DFT results

With DFT-PBEsol, we obtain for Cd substituting for Ir in Ba2IrO4 in I4/mmm (1 in 5) a density of states within about 0.4 eV of the Fermi level of 0.452 states/eV per atom.
With DFT-PBEsol, we obtain for ZrTiTe3 in P-1 a density of states within about 0.4 eV of the Fermi level of 0.689 states/eV per atom.